Computed values

crystal & symmetry & functional & result \\
\hline
K2NiP2 & No. 63 & DFT (r2SCAN) & rms displacement of K along the a axis at 298 K 0.149 Å; r.m.s. amplitude of vibration of potassium parallel to the b axis at 298 K 0.156 Å; root mean square atomic displacement (K, ∥ c, 298 K) 0.145 Å; rms displacement of Ni along the a axis at 298 K 0.138 Å; r.m.s. amplitude of vibration of nickel parallel to the b axis at 298 K 0.112 Å; root mean square atomic displacement (Ni, ∥ c, 298 K) 0.101 Å \\
Ca5TaN5 & No. 57 & DFT (r2SCAN) & rms displacement of N along the a axis at 298 K 0.086 Å; r.m.s. amplitude of vibration of nitrogen parallel to the b axis at 298 K 0.091 Å; root mean square atomic displacement (N, ∥ c, 298 K) 0.088 Å \\